Calculated properties

* amorphous InGaZnO$_4$ generated with a cooling rate of 3 K/ps, In atom (bonded to 6 O; 3.39 Å from the defect) at interstitial H (charge -1; as a hydroxyl; nearest metals In at 2.5 Å, Zn at 2.6 Å, In at 2.6 Å, Ga at 2.8 Å and Zn at 2.8 Å): LAK on r²SCAN geometries (remark: such values missed their lab check, which had only other elements; a learned potential made the glass; it may ionize in a larger cell; metals trap two of the electrons, and in HSE06 such forms are almost never as stable as charge +1; the sign means little, as η is near 1) ¹¹⁵In quadrupolar coupling constant C_Q -150 MHz
* non-crystalline In–Ga–Zn oxide with [In]:[Ga]:[Zn] = 1:1:4, In atom (bonded to 5 O; 3.40 Å from the defect) at an O vacancy holding two H (charge +2; as one H on metal and a hydroxyl; the missing O was bonded to 2 Ga and 1 Zn; nearest metals Ga at 1.8 Å, Zn at 1.9 Å, Ga at 2.0 Å, Ga at 3.2 Å and Ga at 3.4 Å): r2SCAN (remark: such values missed their lab check, which had only other elements; a learned potential made the glass; the sign means little, as η is near 1) ¹¹⁵In quadrupolar coupling constant C_Q 109 MHz, electric-field-gradient (EFG) asymmetry η 0.92